First-principles data

chalcopyrite ZnSnSb2, aluminum substituting for tin, 1 out of 8 by LDA (remark: doubtful: it includes the strain energy of another functional's geometry) -> ΔE_sub -0.15 eV
SrCuNiF6 (C2) by MACE-MPA-0 (machine-learned potential) -> K0 56 GPa
AgCu4Sn (F-43m), In substituting for Sn, 1 in 4 by LDA (remark: doubtful: it includes the strain energy of another functional's geometry) -> ΔE_sub -0.01 eV
C15 YbIr2, neutral nitrogen interstitial, supercell of 24 atoms by r²SCAN -> electronic DOS in a window of about ±0.4 eV centered on the Fermi energy 0.689 states/eV per atom
Ba3SrTa2O9 (P-3m1), yttrium substituting for tantalum, 1 out of 4 by r²SCAN+rVV10 -> ΔE_sub 4.90 eV
Cs3F2Cl (P-3m1), (10-10) surface, film 7.6 angstroms in thickness by SevenNet-l3i5 (machine-learned potential) -> γ_surf 0.26 J m⁻²
CaC6 (R-3m), (10-10) surface, film 3.7 angstroms in thickness by PBEsol -> electronic DOS in a window of about ±0.2 eV centered on the Fermi energy 0.111 states/eV per atom
Pb4Sn3S6Se (Cm), neutral Pb vacancy (site 4 of 4), 42-atom cell by HSE06 -> computed max. energy gap near EF 0.615 eV, computed energy gap between occupied and unoccupied states 0.000 eV
Mg4Zn4SeTe7 (Pmm2) by HSE06 -> crystallographic density Dx 4.532 g cm⁻³, ⟨dNN⟩ 2.658 angstrom, lattice constant a 4.399 angstrom, unit-cell edge length b 8.826 angstrom, unit-cell edge length c 12.56 angstrom, average distance between Mg and its 4 nearest neighbours 2.755 angstrom
Au4Al3 (I4/mmm), (110) surface, film 7.3 angstroms in thickness by SevenNet-0 (machine-learned potential) -> γ_surf 0.40 J m⁻²
La6IrSn2 (P-62m), (10-10) surface, 14.7 Å film by PBEsol -> electronic DOS in a window of about ±0.2 eV centered on the Fermi energy 1.105 states/eV per atom
Sn4Ge4Se7S (P1) by r²SCAN+rVV10 -> effective mass of electrons 0.30 m_e
CoNi5 (P2/m), (001) surface, film 12.0 angstroms in thickness by PBEsol+DMFT -> largest long-lived d-shell local moment in the paramagnetic state 1.213 μB, largest instantaneous d-shell magnetic moment 1.731 μB, quasiparticle mass enhancement factor m*/mb 2.700
CdZn2S2Se (R3m), (11-20) surface, film 9.8 angstroms in thickness by HSE06 -> γ_surf 0.26 J m⁻²
FrKAg2Te2 (P-3m1), chlorine substituting for tellurium, 1 out of 8 by PET-MAD-S 1.6 (machine-learned potential) -> ΔE_sub 0.02 eV
HgTeSe2, arsenic substituting for selenium in a sheet, 1 out of 24 by HSE06 -> lattice constant a 4.049 angstrom, unit-cell edge length b 6.773 angstrom, separation of the outermost nuclei along the surface normal 3.441 angstrom, average distance from the impurity site to its closest neighbour 2.523 angstrom, change in the in-plane area per atom 1.957 %
TaMoTe4 (Pmn21) by r²SCAN+SOC -> electronic DOS in a window of about ±0.4 eV centered on the Fermi energy 0.398 states/eV per atom
Ti2IrCo (R-3m) by r²SCAN -> electronic DOS in a window of about ±0.4 eV centered on the Fermi energy 0.518 states/eV per atom, largest local magnetic moment (spin contribution) 1.638 μB
orthorhombic perovskite YGaO3, germanium substituting for oxygen (4-fold site), 1 out of 24 by HSE06 -> computed max. energy gap near EF 2.628 eV, computed energy gap between occupied and unoccupied states 2.628 eV
In3Al5N6P2 (P3m1), Ge substituting for Al (site 2 of 5), 1 in 15 by rev-vdW-DF2 -> electronic DOS in a window of about ±0.4 eV centered on the Fermi energy 0.088 states/eV per atom
Co3Se4O10Cl2 (C2/m), lithium substituting for cobalt (site 1 of 2), 1 out of 6 by r²SCAN -> lattice constant a 7.302 angstrom, unit-cell edge length b 13.89 angstrom, unit-cell edge length c 5.804 angstrom, average bond length at the dopant site (4 nearest neighbors) 2.150 angstrom, relative change in mean atomic volume -0.233 %
NbPd, (100) slab, film thickness ~9 Å, plane indexed on the ordered lattice, Hf replacing the outermost Nb atoms by v2-sregTM -> electron work function 4.28 eV
MoSi2-type Au2Al, mercury substituting for aluminum, 1 out of 9 by r²SCAN -> lattice constant a 3.356 angstrom, unit-cell edge length c 8.905 angstrom, average bond length at the dopant site (14 nearest neighbors) 3.019 angstrom, relative change in mean atomic volume 2.074 %
CaCoAsO4F (C2/c) by r²SCAN+rVV10 -> largest local magnetic moment (spin contribution) 2.637 μB